Computed values

According to r2SCAN ΔSCF on r2SCAN+rVV10 geometries, a Cl atom (in Cl5Si2; bonded to Si; one of 5 alike) of the adsorbed product of the step Si-H* + Si2Cl6 → Si-Si(SiCl3)Cl2* + HCl (SiCl3 = trichlorosilyl) on (100)-oriented Si₀.₅Ge₀.₅ in the 2×1 dimer reconstruction with one chemisorbed H at every dimer atom (adsorbed at a surface density of 0.82 × 10¹⁴ per cm²) (remark: its lab check passed, but had no case like this; one random arrangement of the alloy; the product may have lower forms) has a Cl 2p3/2 binding energy (referenced to the vacuum level of the adsorbate-free surface, calibrated to one measured line) of 204.90 eV.

At the LAK on r2SCAN geometries level, a Ga atom (bonded to 5 O; 3.84 Å from the defect) at an O vacancy (charge 0; the missing O was bonded to 3 Ga; nearest metals Ga at 1.6 Å, Ga at 2.0 Å, Ga at 2.1 Å, In at 3.3 Å and Ga at 3.4 Å) in amorphous In-Ga mixed oxide with a molar In-to-Ga ratio of 1:2 (remark: such values missed their lab check; a learned potential made the glass; includes a lasting rearrangement of the glass) shows a C_Q(⁷¹Ga) of -9.1 MHz.

At the r2SCAN on HSE06 geometries level, the (N_{B}–Al_{B}) defect complex in hexagonal BN (at the measured lattice, charge +1, spin 1/2, about C1 symmetry, nucleus: N with 3 B at 1.42 to 1.45 Å, 2.89 Å from the atom with the most spin) shows a CQ(¹⁴N) of -0.25 MHz and a Voronoi atomic spin population ρ of 0.030 electrons.

At the r²SCAN level, a V_N–O complex near the Si₃N₄/polar Al₀.₂₅Ga₀.₇₅N interface (interface 2 between Al₀.₂₅Ga₀.₇₅N (N face, (000-1)) and amorphous Si₃N₄, 1.4 Å into the Si₃N₄) (remark: one site in one model; one charge is only metastable; the same calculation in HSE06 missed its lab check) shows a thermodynamic charge-state transition energy (+1/0) from the valence band top of Al₀.₂₅Ga₀.₇₅N of 3.22 eV.

According to r²SCAN, an O atom (bonded to 2 In, 1 Ga and 1 Zn; 2.60 Å from the defect) at an O vacancy holding one H (charge -1; as H on metal; the missing O was bonded to 1 In, 1 Ga and 1 Zn; nearest metals Ga at 1.5 Å, In at 1.8 Å, Zn at 2.1 Å, In at 3.6 Å and In at 3.6 Å) in a-InGaZnO (In:Ga:Zn = 2:1:1) (remark: not checked against measurements; a learned potential made the glass; it may ionize in a larger cell; metals trap two of the electrons, and in HSE06 such forms are almost never as stable as charge +1; without the cell's charged background, about 0.2 eV higher per unit of positive charge; with the core hole its sign may differ) has a ΔEB(O 1s, initial state) with respect to the pristine-film O average of -0.36 eV and an O 1s binding energy shift without final-state effects, relative to the same atom in the absence of the defect of 0.10 eV.

At the HSE06 on r2SCAN geometries level, cadmium on the aluminum sublattice at the Sb-core 30° Shockley partial dislocation in AlSb (space group F-43m, No. 216) (Burgers vector 1/6⟨112⟩, line along ⟨110⟩, glide plane (111), core structure: glide set, with its core atoms paired along the line, one defect per 17.5 Å of line) (remark: not checked against measurements) shows a most stable charge state at the dislocation core with the Fermi level at mid-gap of -1 e and a thermodynamically stable defect charge state in bulk, midgap Fermi level of -1 e.

According to harmonic transition-state theory on optB88-vdW//rev-vdW-DF2, Co(CH₂CHCH₂)(CO)₃_ad → Co(CO)₃_ad + CH₂CHCH₂_ad on Co-precovered CoSi₂(111) (Si-term., 6.1 Co_ad/nm²) (A = 1.49 nm²) (remark: the same calculation in rev-vdW-DF2 missed its lab check on clean surfaces' barriers; a bond is so stretched that an adsorbate may be little more than its pieces; the barrier may be far too high, as the path may not begin at the reactant's lowest pose; a lower path, on which other bonds change too, may exist; only an estimate, as no saddle converged; may be too fast, as any rise to the separated fragments isn't counted) has a log10 of the forward rate constant in s⁻¹ at 200 °C of 1.0, a log10 of the forward rate constant in s⁻¹ at 300 °C of 2.9 and a log10 of the forward rate constant in s⁻¹ at 400 °C of 4.2.

At the RPBE//rev-vdW-DF2 level, the reaction Rh(EtCp)(chd)* → Rh(cyclo[CH2CHCHCHCHCH])(EtCp)* + H* on Rh(211) precovered with 7.9 O per nm² (1.78 nm² cell, chd: 1,3-cyclohexadiene) (remark: the layer rearranges into a higher form than its reference, and a lower one may exist; an adsorbate's ring lies on the surface, and has nearly left its metal; the reactant is unbound in this method, so this means little) shows an activation energy from the adsorbed reactant of 1.40 eV.

According to HSE, the (Ti_{Hf}–N_{O}) defect complex in zircon-type HfSiO₄ (most stable configuration of each charge state) (remark: not checked against measurements) has a relaxation volume at charge -1, Fermi level at the top of the valence band of -2.4 Å3, a relaxation volume (charge state -1, electron reservoir at the CBM) of -6.3 Å3, a dΔE_f/dε for (001) in-plane biaxial strain (positive in tension), q = -1, εF = 0 at the VBM of 92 meV/%, a rate of change of the formation energy with uniaxial-stress tensile strain along [100], q = -1, Fermi energy at the valence band edge, lowest value over orientations of 37 meV/% and a formation energy change per unit tensile strain under [100] uniaxial stress, highest value over orientations, q = -1, EF at the valence band maximum of 51 meV/%.

At the DD-r2SCAN level, the (Oᵢ–W_{In}) defect complex in InGaZnO₄ (space group P2/m, No. 10) (cation-ordered model, 6-fold O-coordinated In site, mean neighbour distance 2.19 Å, spin moment 0 μB at charge +3 and 1 μB at charge +2, higher-energy local minimum at charge +2) (remark: one charge is never the lowest (negative U); such values missed their lab check) shows an E(q = +3, Req of q = +2) − E(q = +3, Req of q = +3) of 1.00 eV, a mean number of phonons emitted (Huang–Rhys factor) on relaxing in charge state +3 from the charge +2 geometry of 37, an effective phonon energy at charge +3, +3/+2 configuration coordinate of 22 meV, an E(q = +2, Req of q = +3) − E(q = +2, Req of q = +2) of 1.06 eV, a mean number of phonons emitted (Huang–Rhys factor) on relaxing in charge state +2 from the charge +3 geometry of 41 and an effective phonon energy at charge +2, +3/+2 configuration coordinate of 22 meV.

At the r²SCAN level, an O atom (neighbours Zn at 1.90 Å (which has 3 O), Zn at 1.90 Å (4 O), In at 2.06 Å (6 O); 3.2 Å from the defect) at an O vacancy with one H 3.2 Å away (charge -1; as H on metal; the missing O was bonded to 1 In, 1 Ga and 1 Zn; the metals nearest to the vacant site are In at 1.7 Å, In at 2.0 Å, In at 2.3 Å, Zn at 2.3 Å and Zn at 3.7 Å) in a-InGaZnO (In:Ga:Zn = 5:1:6) (remark: not checked against measurements; a learned potential made the glass; the structure isn't a minimum in HSE06; metals trap two of the electrons, and in HSE06 such forms are almost never as stable as charge +1; without the cell's charged background, about 0.2 eV higher per unit of positive charge; with the core hole its sign may differ) shows a ΔEB(O 1s, initial state) with respect to the pristine-film O average of -0.38 eV and an O 1s binding energy shift without final-state effects, relative to the same atom in the absence of the defect of -0.56 eV.

According to HSE06 ΔSCF on r2SCAN+rVV10 geometries, an N atom (in FN; bonded to F, and to As and Ga of the surface) of reacted NF3 (split into FN (on As and Ga) and 2 × F (on Ga)) on bare GaAs (110) substrate (adsorbed at a surface density of 0.74 × 10¹⁴ per cm²) (remark: its lab check passed, but had no case like this; other products may be lower; less sure, as electrons probably drifted into a level that the hole pulls down) has a N 1s binding energy (referenced to the vacuum level of the adsorbate-free surface, calibrated to one measured line) of 404.21 eV.

According to rev-vdW-DF2, the reaction Zr(N(CH3)2)3(Cp)* → Zr(cyclo[CCHCHCHCH])(N(CH3)2)3* + H* on Al-terminated D023-ZrAl3(110) (remark: this method puts whole depositions too far uphill) has a ΔEr (each adsorbed species calculated separately) of -0.50 eV.

According to HISS, Zn on Si's site near the interface of amorphous SiO2 on amorphous InGaZnO4 (model 2) (1.6 Å into the amorphous SiO2 from interface 2, at a site bonded to 4 O) (remark: one site in one model; includes a wider rearrangement of the stack; involves a charge at which the stack's own anions bond to each other; not converged with the cell's size; the same calculation in HSE06 missed its lab check) has an effective Hubbard correlation energy U of the defect at charge +1 of 0.99 eV and an effective Hubbard correlation energy U of the defect at charge 0 of -0.05 eV.

According to HSE06 on r2SCAN geometries, a Ga atom (bonded to 4 O; 2.74 Å from the defect) at interstitial H (charge +1; as a hydroxyl; nearest metals Ga at 2.4 Å, Zn at 2.6 Å, Ga at 2.7 Å, Zn at 2.9 Å and Ga at 3.1 Å) in amorphous Ga-Zn mixed oxide with a molar Ga-to-Zn ratio of 1:1 (remark: such values missed their lab check; a learned potential made the glass) has a C_Q(⁷¹Ga) of 16.2 MHz.

At the r2SCAN+rVV10 level, adsorbed BF₃ on clean GaN(10-10) (intact molecule, surface coverage 1.01 nm^-2) (remark: not checked against measurements; partly dissociated, with a bond stretched by over 18%) shows an E_slab+ads − E_slab − E_ads,free of -2.14 eV.

At the r2SCAN ΔSCF on r2SCAN+rVV10 geometries level, an O atom (bonded to 3 Al of the surface) of reacted Mo(CO)6 (split into C6MoO5 (on Al) and O (on Al)) on clean Al(111) surface (adsorbed at a surface density of 0.91 × 10¹⁴ per cm²) (remark: its lab check passed, but had no case like this; other products may be lower) shows an EB(O 1s) (EF = 0, calibrated to one experimental line) of 530.88 eV.

At the ωB97X-D3(BJ) level, the product adduct in the gas-phase ligand-exchange reaction of HfH₂(CH₃O)₂ with SiH₄ to give HfH₃(CH₃O) and SiH₃OCH₃ (multiplicity = 1) shows an entropy change from the isolated reactants at 298 K and 1 bar of -152.7 J/(mol K) and a sum of Hirshfeld atomic charges Σq over the fragment from reactant 1 of 0.03 e.

At the HSE level, the (Va_{P}–Mg_{Ga}) defect complex in zinc-blende GaP (charge -1, spin 1/2, about Cs symmetry, nucleus: Mg with 3 P at 2.52 to 2.55 Å, part of the defect, 3.28 Å from the atom with the most spin) shows an e²qQ/h for ²⁵Mg of 5.26 MHz, an EFG asymmetry (Vxx − Vyy)/Vzz of 0.00, a Voronoi atomic spin population ρ of 0.047 electrons, an integrated s spin density inside the atomic PAW sphere of -0.001 electrons, a Np↑ − Np↓ in the atom's PAW sphere of 0.001 electrons and a d contribution to the site's PAW-sphere spin magnetisation of 0.002 electrons.

According to DD-RSH-CAM, vanadium (V, which isn't a vacancy) on Al's site in α-AlF3 (space group R-3c) has a nearest-neighbour V–F distance, charge state +2 of 1.73 Å, a V dopant offset from the lattice site at q = +2 of 0.00 Å, a nearest-neighbour V–F distance, charge state +1 of 1.78 Å, a V dopant offset from the lattice site at q = +1 of 0.00 Å, a nearest-neighbour V–F distance, charge state 0 of 1.88 Å and a V dopant offset from the lattice site at q = 0 of 0.00 Å.

At the GGA-PBEsol level, the band of the skeletal bend at CH bonded to two C and two Mo (one mode per cell) at the reacting site after the step Pt(MeCp)Me3 → Pt(MeCp)Me2* + Me* on bare Mo(110) (1.1 nm² cell) (remark: such values missed their lab check in r2SCAN+rVV10; other bonds also changed, which the equation doesn't show; the product may have lower forms) shows a harmonic frequency of 621 1/cm.

According to r2SCAN+rVV10//rev-vdW-DF2, the reaction Hf(CH3O)(MeCp)2* → Hf(CH3O)(MeCp)* + (MeCp)* on Hf/N-terminated HfN(100) (remark: the same calculation in rev-vdW-DF2 missed its lab check; only an estimate, as no saddle converged) has an activation energy from the adsorbed reactant of 0.16 eV.

According to r2SCAN ΔSCF on r2SCAN+rVV10 geometries, a surface O atom (bonded to Ti, and to Ti of the adsorbate; 0.3 Å above the adsorbate-free surface's top heavy atom) beside the adsorbed product of the step O-Ti(OtBu)3* + H2O → O-Ti(OH)(OtBu)2* + tBuOH (earlier: Ti(OtBu)4 binds at O-H and loses OtBu as tBuOH) on hydroxylated anatase TiO₂ (001) facet with 4.7 singly coordinated OH groups per nm² (adsorbed at a surface density of 0.78 × 10¹⁴ per cm²) (remark: its lab check passed, but had no case like this; the real surface's full reconstruction is left out; the product may have lower forms) has an O 1s binding energy (referenced to the vacuum level of the adsorbate-free surface, calibrated to one measured line) of 535.37 eV, an O 1s relative binding energy (substrate line set to zero) of -0.28 eV, an O 1s BE shift from the substrate line (initial-state part only) of -0.49 eV and an O 1s core-level shift from the substrate line (final-state part only) of 0.21 eV.

At the ωB97M-V/SMD//B3LYP-D4 level, the first transition state in the aqueous cleavage of the Si-Si bond of SiH-Si at a corner of a ten-atom cage cut from silicon and capped with H, as on a (111) face (a cluster model of silicon) by HF2⁻ with NH4⁺ (3 further explicit waters, etchant at 1 mol/L, its parts already together, associative path; at this point: Si-F forms and 2 H transfers) shows a Si-Si Wiberg bond order (bond to the leaving group) of 0.83, a partial charge on the central Si from IAO population analysis of 0.29 e, a charge of the departing Si atom in the intrinsic atomic orbital basis of 0.08 e and a forming-bond Si–F Wiberg index of 0.20.